Task: estimate the HSE result for Zr2Zn2Sn [Cmmm] (remark: without LO-TO splitting).
Answer: maximum zone-center phonon frequency (no LO-TO splitting) 254 1/cm